First-principles data

Bi4Ag3La3 (space group I-43d, no. 220) by MACE-MPA-0 (machine-learned potential) → shear modulus (Hill average) 28.85 GPa, Young's modulus (Hill average) 73.52 GPa, elastic constant C11 90.06 GPa, elastic constant C12 36.29 GPa, elastic constant C44 30.25 GPa, Poisson's ratio (Hill average) 0.274
Pd5Rh (space group Cmmm, no. 65) by PET-OMat-S (machine-learned potential) → shear modulus (Hill average) 55.11 GPa, Young's modulus (Hill average) 148.6 GPa, Poisson's ratio (Hill average) 0.348, longitudinal speed of sound in a polycrystal 4.504 km/s, transverse speed of sound in a polycrystal 2.175 km/s, elastic Debye temperature 294.6 K
HfAg3F7 (space group R3m, no. 160) by PET-MAD-S 1.6 (machine-learned potential) → shear modulus (Hill average) 14.87 GPa, Young's modulus (Hill average) 41.16 GPa, elastic constant C11 75.64 GPa, elastic constant C12 41.80 GPa, elastic constant C13 53.09 GPa, elastic constant C33 98.98 GPa
Hf5Au (space group C2/m) by PET-MAD-S 1.6 (machine-learned potential) → shear modulus (Hill average) 37.09 GPa, Young's modulus (Hill average) 99.15 GPa, Poisson's ratio (Hill average) 0.337, longitudinal speed of sound in a polycrystal 3.258 km/s, transverse speed of sound in a polycrystal 1.617 km/s, elastic Debye temperature 195.1 K
GaPdPtPr (space group P6_3mc, no. 186) by PET-OMat-S (machine-learned potential) → shear modulus (Hill average) 32.67 GPa, Young's modulus (Hill average) 87.98 GPa, elastic constant C11 162.0 GPa, elastic constant C12 93.59 GPa, elastic constant C13 65.85 GPa, elastic constant C33 112.1 GPa
Al2Ga2NP3 (space group P3m1, no. 156) by GFN1-xTB (tight binding) → shear modulus (Hill average) 34.73 GPa, Young's modulus (Hill average) 89.96 GPa, elastic constant C11 125.7 GPa, elastic constant C12 56.33 GPa, elastic constant C13 38.66 GPa, elastic constant C33 140.3 GPa
K4Zn4As2BiSb (space group I4mm, no. 107) by GGA-PBEsol → shear modulus (Hill average) 15.80 GPa, Young's modulus (Hill average) 39.43 GPa, elastic constant C11 59.32 GPa, elastic constant C12 16.96 GPa, elastic constant C13 14.48 GPa, elastic constant C33 33.52 GPa
Nb3Ru4In (space group R-3m) by MACE-MPA-0 (machine-learned potential) → shear modulus (Hill average) 51.84 GPa, Young's modulus (Hill average) 142.9 GPa, elastic constant C11 299.9 GPa, elastic constant C12 161.7 GPa, elastic constant C13 140.8 GPa, elastic constant C33 285.1 GPa
PbCoRh2 (space group I4/mmm, no. 139) by PET-OMat-S (machine-learned potential) → shear modulus (Hill average) 48.24 GPa, Young's modulus (Hill average) 131.0 GPa, elastic constant C11 183.0 GPa, elastic constant C12 121.0 GPa, elastic constant C13 142.9 GPa, elastic constant C33 219.3 GPa
SiSe2 (silicon(IV) selenide) (space group P-3m1, no. 164), on the lattice of SiS2 by r2SCAN+D3(BJ) → shear modulus (Hill average) 49.60 GPa, Young's modulus (Hill average) 126.7 GPa, elastic constant C11 286.5 GPa, elastic constant C12 81.18 GPa, elastic constant C13 31.73 GPa
MgGa2Se4 (magnesium gallium selenide) (space group P-42m, no. 111) by GGA-PBEsol → shear modulus (Hill average) 19.61 GPa, Young's modulus (Hill average) 50.66 GPa, elastic constant C11 62.74 GPa, elastic constant C12 45.17 GPa, elastic constant C13 26.82 GPa
Sn2In3Cu4Sb (space group P3m1, no. 156) by SevenNet-l3i5 (machine-learned potential) → shear modulus (Hill average) 15.75 GPa, Young's modulus (Hill average) 43.60 GPa, elastic constant C11 80.87 GPa, elastic constant C12 55.33 GPa, elastic constant C13 51.39 GPa, elastic constant C33 88.42 GPa
MnCa2S3 (space group P-3m1, no. 164) by MACE-MPA-0 (machine-learned potential) (remark: not the ground state) → shear modulus (Hill average) 35.43 GPa, Young's modulus (Hill average) 89.81 GPa, elastic constant C11 109.7 GPa, elastic constant C12 43.28 GPa, elastic constant C13 40.51 GPa, elastic constant C33 111.0 GPa
Xe (space group P63/mmc) by PET-MAD-S 1.6+D3(BJ) (machine-learned potential) → shear modulus (Hill average) 2.65 GPa, Young's modulus (Hill average) 6.58 GPa, elastic constant C11 8.29 GPa, elastic constant C12 3.00 GPa, elastic constant C13 1.57 GPa, elastic constant C33 9.21 GPa
AlRu4Nb3 (space group R-3m, no. 166) by HSE06 hybrid DFT → shear modulus (Hill average) 72.03 GPa, Young's modulus (Hill average) 197.9 GPa, elastic constant C11 411.3 GPa, elastic constant C12 193.2 GPa, elastic constant C13 189.9 GPa, elastic constant C33 388.2 GPa
Ag3NbSeTe3 (space group Ima2), Cm order with 42% unlike pairs by MACE-MPA-0 (machine-learned potential) → shear modulus (Hill average) 10.51 GPa, Young's modulus (Hill average) 26.92 GPa, highest zone-centre vibration of the computed cell 257.7 cm⁻¹, energy relative to the R3m order 2.655 meV/atom, Poisson's ratio (Hill average) 0.281, longitudinal speed of sound in a polycrystal 2.502 km/s
Al6Ge5 (space group R-3c, no. 167) by MACE-MPA-0 (machine-learned potential) → shear modulus (Hill average) 22.32 GPa, Young's modulus (Hill average) 60.66 GPa, elastic constant C11 103.0 GPa, elastic constant C12 51.08 GPa, elastic constant C13 56.59 GPa, elastic constant C33 111.3 GPa
Cr2Au3Cu (space group P4/mmm) by PET-OMat-S (machine-learned potential) (remark: not the ground state) → shear modulus (Hill average) 25.76 GPa, Young's modulus (Hill average) 71.95 GPa, elastic constant C11 119.9 GPa, elastic constant C12 113.7 GPa, elastic constant C13 111.3 GPa, elastic constant C33 133.9 GPa
Ni3Pt4RuSi4 (space group Pm, no. 6) by SevenNet-0 (machine-learned potential) → shear modulus (Hill average) 26.99 GPa, Young's modulus (Hill average) 77.48 GPa, Poisson's ratio (Hill average) 0.436, longitudinal speed of sound in a polycrystal 4.392 km/s, transverse speed of sound in a polycrystal 1.484 km/s, elastic Debye temperature 212.6 K
AgInTeSe (space group P2/m, no. 10) by PET-MAD-S 1.6 (machine-learned potential) → shear modulus (Hill average) 10.24 GPa, Young's modulus (Hill average) 28.55 GPa, Poisson's ratio (Hill average) 0.394, longitudinal speed of sound in a polycrystal 2.911 km/s, transverse speed of sound in a polycrystal 1.216 km/s, elastic Debye temperature 138.7 K
PtNiRu2Si2 (space group P4/mmm, no. 123) by SevenNet-l3i5 (machine-learned potential) → shear modulus (Hill average) 52.71 GPa, Young's modulus (Hill average) 147.9 GPa, elastic constant C11 305.6 GPa, elastic constant C12 225.6 GPa, elastic constant C13 224.7 GPa, elastic constant C33 340.8 GPa
PdCo3Fe (space group P1, no. 1), P1 order by EAM (force field) → shear modulus (Hill average) 48.51 GPa, Young's modulus (Hill average) 132.6 GPa, highest zone-centre vibration of the computed cell 280.1 cm⁻¹, energy relative to the Cm order 0.718 meV/atom, Poisson's ratio (Hill average) 0.367, longitudinal speed of sound in a polycrystal 4.978 km/s
Yb2FeH6 (space group Fm-3m) by GGA-PBEsol (remark: 4f levels left out) → shear modulus (Hill average) 52.96 GPa, Young's modulus (Hill average) 127.7 GPa, elastic constant C11 151.2 GPa, elastic constant C12 32.93 GPa, elastic constant C44 49.19 GPa
GaNiPdTi (space group F-43m, no. 216) by PET-OMat-S (machine-learned potential) → shear modulus (Hill average) 22.46 GPa, Young's modulus (Hill average) 64.31 GPa, elastic constant C11 159.3 GPa, elastic constant C12 154.7 GPa, elastic constant C44 64.33 GPa, Poisson's ratio (Hill average) 0.431